Calculated properties

1. CH3I adsorbed on Al-terminated Ni2Al3(10-11): optB88-vdW//rev-vdW-DF2 (remark: the same calculation in rev-vdW-DF2 missed its lab check) E_ads (negative if bound) -0.71 eV, reaction energy to form it from the gases CH4, HI and H2 -0.08 eV
2. Mo(CO)6 adsorbed on bare α-quartz SiO2(0001), closed by siloxane bridges, coverage 0.70 per nm², intact: RPA@PBEsol//r2SCAN+rVV10 (remark: not checked against measurements) adsorption energy E_ads (negative = exothermic) -0.28 eV
3. adsorbed N2O on Ru(0001) with preadsorbed O at 9.8 atoms/nm², surface cell area 1.02 nm²: optB88-vdW//rev-vdW-DF2 (remark: the same calculation in rev-vdW-DF2 missed its lab check on clean surfaces) E_ads (negative if bound) -0.73 eV
4. MoH2Cp2 adsorbed on Mo(321) precovered with 10.8 NH per nm², 1.67 nm² cell: RPBE//rev-vdW-DF2 (remark: the same calculation in rev-vdW-DF2 missed its lab check on clean surfaces; a pose with a barely broken bond is lower; an adsorbed state may be short-lived) E_ads (negative if bound) 0.18 eV
5. OH adsorbed on hydroxylated monoclinic ZrO2(001), with 7.5 bridging OH per nm², coverage 0.93 per nm², intact: HSE06-D3//r2SCAN+rVV10 (remark: not checked against measurements) adsorption energy E_ads (negative = exothermic) -1.16 eV
6. SiCl4/Si-terminated NiSi2(111) with an Cl precoverage of 8.7 nm⁻², surface cell area 1.15 nm²: rev-vdW-DF2 (remark: this method missed its lab check on clean surfaces; the surface itself rearranges) E_ads (negative if bound) -0.34 eV, E_ads − E_ads(clean surface), positive if weaker 0.07 eV
7. C2H6 adsorbed on GaN(0001), with OH on three in four of the top Ga atoms and H2O on the rest, coverage 0.95 per nm², intact: RPBE-D3//r2SCAN+rVV10 (remark: not checked against measurements; the slab has an unscreened polarization field; the surface is metastable, as it has a lower form) adsorption energy E_ads (negative = exothermic) -0.22 eV
8. Si3H8 adsorbed on Si-terminated tetragonal MoSi2(112) precovered with 2.4 (CH3)3CN per nm², surface cell area 1.65 nm²: r2SCAN+rVV10//rev-vdW-DF2 (remark: the same calculation in rev-vdW-DF2 missed its lab check on clean surfaces) E_ads (negative if bound) -0.39 eV
9. N2O adsorbed on Rh(111) precovered with 2.5 Me-amd per nm², 1.57 nm² cell, Me-amd: N,N'-dimethylacetamidinate: RPBE//rev-vdW-DF2 (remark: the same calculation in rev-vdW-DF2 missed its lab check on clean surfaces) E_ads (negative if bound) 0.22 eV
10. HBr/Al-terminated Al3Ta(110) with an Br precoverage of 7.2 nm⁻², surface cell area 1.4 nm²: optB88-vdW//rev-vdW-DF2 (remark: the same calculation in rev-vdW-DF2 missed its lab check on clean surfaces; the surface itself rearranges; the layer has a lower arrangement that the search missed; may include a further rebuilding of the surface) E_ads (negative if bound) -0.28 eV, E_ads − E_ads(clean surface), positive if weaker 0.05 eV
11. RuF5 adsorbed on Ru/Si-terminated CsCl-type RuSi(110) precovered with 16.5 Ru per nm², surface cell area 0.97 nm²: optB88-vdW//rev-vdW-DF2 (remark: the same calculation in rev-vdW-DF2 missed its lab check on clean surfaces; the program warned about an electronic state; it may split as it lands) E_ads (negative if bound) -5.42 eV
12. atomic Cl adsorbed on Si-terminated NbSi2(10-12) precovered with 13.7 Si per nm², 1.53 nm² cell: optB88-vdW//rev-vdW-DF2 (remark: the same calculation in rev-vdW-DF2 missed its lab check on clean surfaces; the surface itself rearranges; the layer has a lower arrangement that the search missed) E_ads (negative if bound) -3.76 eV, E_ads − E_ads(clean surface), positive if weaker -0.09 eV
13. Al(iPr-amd)I2 adsorbed on Al/Cu-terminated η2-CuAl(001) (axes b < c < a), iPr-amd: N,N'-diisopropylacetamidinate: RPBE//rev-vdW-DF2 (remark: the same calculation in rev-vdW-DF2 missed its lab check; some starts fell apart, so it may be short-lived) E_ads (negative if bound) 0.07 eV, formation energy (reference states: Al(s), CH4(g), NH3(g), HI(g), H2(g)) 5.26 eV
14. WO2* on Si-terminated tetragonal WSi2(112) with O* preadsorbed at 12.1 nm⁻², surface cell area 1.24 nm²: optB88-vdW//rev-vdW-DF2 (remark: the same calculation in rev-vdW-DF2 missed its lab check on clean surfaces; the surface itself rearranges; the layer rearranges into a higher form than its reference, and a lower one may exist; an adsorbed state may be short-lived; may include a further rebuilding of the surface) E_ads (negative if bound) -4.90 eV
15. TaI5 adsorbed on Si-terminated TaSi2(10-12) precovered with 6.5 I per nm², 1.53 nm² cell: rev-vdW-DF2 (remark: this method missed its lab check on clean surfaces; the surface itself rearranges; an adsorbed state may be short-lived; it may split as it lands; the search may have missed a lower arrangement of the layer) E_ads (negative if bound) -0.71 eV
16. CoCp2 adsorbed on hydroxylated wurtzite ZnO(0001), with 5.6 bridging OH per nm², coverage 0.92 per nm², intact: ωB97M-V//r2SCAN+rVV10 (remark: not checked against measurements; the slab has an unscreened polarization field; at best metastable, as a reacted form is lower in r2SCAN+rVV10) adsorption energy E_ads (negative = exothermic) -0.78 eV
17. SiHMe3 adsorbed on bare Cu2O(111), coverage 0.81 per nm², intact: rev-vdW-DF2//r2SCAN+rVV10 (remark: not checked against measurements; at best metastable, as a reacted form is lower in r2SCAN+rVV10) adsorption energy E_ads (negative = exothermic) -0.98 eV
18. CH3OH adsorbed on Si-terminated ZrSi2(021) (axes c < a < b): RPBE//rev-vdW-DF2 (remark: the same calculation in rev-vdW-DF2 missed its lab check) E_ads (negative if bound) -0.19 eV, reaction energy to form it from the gases CH4, H2O and H2 1.10 eV
19. hexafluoroacetylacetone (enol) adsorbed on Si(110), with one H on each top Si atom, intact molecule, surface coverage 0.80 nm^-2: RPBE-D3//r2SCAN+rVV10 (remark: not checked against measurements; at best metastable, as a reacted form is lower in r2SCAN+rVV10) adsorption energy E_ads (negative = exothermic) -0.32 eV
20. adsorbed AlH(CH3)2 on CoAl(110) (mixed Al/Co termination, CO precoverage 6.6 nm⁻²), surface cell area 0.91 nm²: rev-vdW-DF2 (remark: this method missed its lab check on clean surfaces) E_ads (negative if bound) -1.97 eV
21. NH2 adsorbed on bare ZrN(100), coverage 0.73 per nm², intact: RPBE (remark: the same calculation in r2SCAN+rVV10 missed its lab check; the program warned about an electronic state) adsorption energy E_ads (negative = exothermic) -2.93 eV
22. IrCl3* on C2H5-precovered Ir(111), 4.8 C2H5 nm⁻², surface cell area 1.03 nm²: optB88-vdW//rev-vdW-DF2 (remark: the same calculation in rev-vdW-DF2 missed its lab check on clean surfaces) E_ads (negative if bound) -3.52 eV
23. EtOH adsorbed on GaAs(110), with one OH on each top Ga and one H on each top As, intact molecule, surface coverage 0.74 nm^-2: r2SCAN+rVV10 (remark: not checked against measurements; the surface is metastable, as it has a lower form) adsorption energy E_ads (negative = exothermic) -0.84 eV
24. AlMe2(OiPr) adsorbed on fluorinated bixbyite Y2O3(111), with 3.1 bridging F per nm², intact molecule, surface coverage 0.52 nm^-2: rev-vdW-DF2//r2SCAN+rVV10 (remark: not checked against measurements; counts from the monomer, though the vapour can be largely dimers) adsorption energy E_ads (negative = exothermic) -2.94 eV
25. adsorbed CH3 on NiAl(110) (mixed Al/Ni termination, CH2CHCH2 precoverage 3.2 nm⁻²), surface cell area 0.94 nm²: RPBE//rev-vdW-DF2 (remark: the same calculation in rev-vdW-DF2 missed its lab check on clean surfaces) E_ads (negative if bound) -1.03 eV, E_ads − E_ads(clean surface), positive if weaker 0.09 eV
26. Si(OEt)4 adsorbed on bare In0.5Ga0.5As(110), intact molecule, surface coverage 0.51 nm^-2: HSE06-D3//r2SCAN+rVV10 (remark: the same calculation in r2SCAN+rVV10 missed its lab check; the alloy is an ordered stand-in) adsorption energy E_ads (negative = exothermic) -1.57 eV
27. AlH3(N(CH3)3) adsorbed on Al-terminated θ-CuAl2(001) precovered with 1.1 iPr-amd per nm², 1.83 nm² cell, iPr-amd: N,N'-diisopropylacetamidinate: r2SCAN+rVV10//rev-vdW-DF2 (remark: the same calculation in rev-vdW-DF2 missed its lab check on clean surfaces) E_ads (negative if bound) -1.63 eV
28. MgCp2 adsorbed on hydroxylated hexagonal La2O3(0001), with 10.0 OH per nm², intact molecule, surface coverage 0.83 nm^-2: r2SCAN+rVV10 (remark: not checked against measurements; partly dissociated, with a bond stretched by over 18%; one of several forms of this termination; the surface is metastable, as it has a lower form; a bond of the surface opens) adsorption energy E_ads (negative = exothermic) -1.69 eV
29. MoF5 adsorbed on Si-terminated Mo3Si(110) precovered with 17.7 Mo per nm², 1.35 nm² cell: RPBE//rev-vdW-DF2 (remark: the same calculation in rev-vdW-DF2 missed its lab check on clean surfaces; an adsorbed state may be short-lived; it may split as it lands) E_ads (negative if bound) -4.39 eV
30. acetic acid adsorbed on Ge(111), with one Cl on each top Ge atom, intact molecule, surface coverage 0.80 nm^-2: rev-vdW-DF2//r2SCAN+rVV10 (remark: not checked against measurements) adsorption energy E_ads (negative = exothermic) -0.22 eV
31. WOCl4 adsorbed on TiN(111) with a full monolayer of NH at the next N lattice sites, intact molecule, surface coverage 1.08 nm^-2: rev-vdW-DF2 (remark: not checked against measurements; an idealized termination) adsorption energy E_ads (negative = exothermic) -1.73 eV
32. AlH3(N(CH3)3) adsorbed on Al-terminated RuAl(100) precovered with 1.9 chd per nm², 1.61 nm² cell, chd: 1,3-cyclohexadiene: rev-vdW-DF2 (remark: this method missed its lab check on clean surfaces) E_ads (negative if bound) -2.29 eV